SevenNet-l3i5+D3(BJ) (machine-learned potential) predicts that a (001) slab of ZrTiO4 (zirconium titanate) (space group C2/m) (21.7 Å thick layer) has a γ_surf of 1.35 J m-2. r²SCAN predicts that the point defect V(Si)^0 (site 4 of 7) in SnSi7C2 (space group Cm) (30-atom supercell) (remark: doubtful: the result may have an error that comes from the set-up or the analysis) has an avg. 1NN radial relaxation around the defect (+ outward, − inward) of 0.245 angstrom. HSE06 predicts that Ta2Si (space group I4/mcm) has an electronic DOS in a window of about ±0.4 eV centered on the Fermi energy of 0.414 states/eV per atom. LDA gives a (100) slab of In3Zr (space group I4/mmm) (10.6 Å thick layer) (remark: doubtful: it includes the strain energy of another functional's geometry) a γ_surf of 1.40 J m-2. optPBE-vdW gives the (110) surface of GdRhSi (space group Pnma) (3.7 Å film) an electronic DOS in a window of about ±0.2 eV centered on the Fermi energy of 0.876 states/eV per atom, a spin polarisation of the electronic states near the Fermi level of -31.75 % and a max. atomic spin moment ms of 6.756 Bohr magnetons. PBEsol gives the (10-11) surface of SrMg2As2 (space group P-3m1) (13.5 Å film) a γ_surf of 0.56 J m-2. PBEsol predicts that the point defect V(W)^0 in Ir6FeW (space group P4/mmm) (32-atom simulation cell, with respect to the elemental phases) has a formation energy E_f of 4.09 eV. r²SCAN predicts that SrNiO3 (strontium nickelate) (space group Pnma) has a unit-cell edge length a of 5.322 angstrom, a b-axis lattice constant of 7.589 angstrom, a c-axis length of 5.381 angstrom, a ρ_calc of 5.940 g/cc, a mean nearest-neighbour (NN) spacing of 2.021 angstrom and a smallest interatomic separation of 1.908 angstrom. LDA predicts that a neutral Ag vacancy in AgCu2 (space group I4/mmm) (27-atom cell, Cu-rich) (remark: doubtful: it includes the strain energy of another functional's geometry) has a formation energy E_f of 2.02 eV. r²SCAN+rVV10 gives the point defect Cu(Zn) (site 1 of 2) in Zn2HgS3 (space group R3m) (1 out of 8) a substitutional energy of 1.72 eV. PBEsol gives PtIr8 (space group I4/mmm) an electronic DOS in a window of about ±0.4 eV centered on the Fermi energy of 1.002 states/eV per atom. PET-OMAD-S (machine-learned potential) predicts that a neutral H interstitial in rock-salt LaSb (space group Fm-3m) (32-atom cell, Sb-rich) has a formation energy E_f of -0.70 eV.